First-principles data

* Ca3Ni7SiGe (R-3m), R-3m order with 100% unlike pairs: r2SCAN+rVV10 formation energy -0.33 eV per atom
* PdPbI6 (R-3m): rev-vdW-DF2 formation energy -0.59 eV per atom
* Mn4Se2STe (I-42m): DFT-PBEsol (remark: not the ground state) formation energy -0.13 eV per atom
* ordered MoS0.2Se0.8Te (P3m1): rev-vdW-DF2 formation energy -0.28 eV per atom
* Co2AgAl (P4/mmm): rev-vdW-DF2 (remark: doubtful: it includes the strain energy of another functional's geometry) formation energy 0.05 eV per atom
* SnGe12C3 (Pm): DFT-r2SCAN formation energy 0.45 eV per atom
* VTa2SiC4 (R3m): RPA@r2SCAN formation energy -0.26 eV per atom
* Al2SSeTe (Cm): DFT-r2SCAN formation energy -0.89 eV per atom
* V2Al5Fe (Cmmm): DFT-r2SCAN (remark: doubtful: it includes the strain energy of another functional's geometry) formation energy -0.26 eV per atom
* Be4FePb (F-43m): RPA@r2SCAN formation energy 0.28 eV per atom
* Cu2InAlO4 (P2/m): MACE-MPA-0 (machine-learned potential) formation energy -1.68 eV per atom
* VInO3 (P6_3/mmc): DFT-r2SCAN formation energy -1.97 eV per atom